DFT results

Compound  Case  Theory  Shortest nonbonded N···Cl distance between adsorbate N and surface Cl [angstrom]
trimethyl(pyrrolidino)silane adsorbed on Si(100)-(2×1), with one Cl on each dimer atom  molecularly adsorbed at 0.85 per nm²  r2SCAN+rVV10  3.15